First-principles data

With rev-vdW-DF2, we obtain for MoO3 adsorbed on the Mo(111) surface a zero-point energy change on adsorption of 0.04 eV, a net Bader charge on the adsorbate of -1.41 e, a work function change on adsorption (one adsorbate per 1.2 nm²) of 0.42 eV and a highest harmonic wavenumber of the adsorbate of 654 cm-1.
With PBEsol ΔSCF on r²SCAN+rVV10 geometries, we obtain for an O atom (in O2S; bonded to S) of reacted SO2 (inserted into a surface Si-Si bond) on Cl-covered Si(100)-p(2×1) with all dimers doubly occupied (one Cl per dimer Si) (areal coverage of 0.85 per square nanometer) (remark: its lab check passed, but had no case like this; other products may be lower) a core-level O 1s binding energy (from the vacuum level of the adsorbate-free surface, calibrated to one measured line) of 536.39 eV.
Calculations on an O atom (bonded to 2 In and 1 Ga; 2.83 Å from the defect) at interstitial H (charge -1; as H on metal; nearest metals Zn at 1.7 Å, In at 1.8 Å, Zn at 2.9 Å, Ga at 3.2 Å and In at 3.4 Å) in InGaZnO4 (amorphous, quench rate = 270 K/ps) with DFT-r2SCAN (remark: such values missed their lab check; a learned potential made the glass; usually not the lowest form at this charge; includes a lasting rearrangement of the glass) yield a quadrupole coupling C_Q of ¹⁷O of 4.53 MHz and a field-gradient asymmetry η of 0.42.
With DFT-r2SCAN, we obtain for an interstitial N atom in 4H-SiC (4H polytype, charge +1, on the C site with 4 Si at 1.88 to 1.90 Å, atom: N with 1 C at 1.33 Å and 2 Si at 1.73 to 1.77 Å, part of the defect) a Bader charge of N (ground state) of -1.96 e.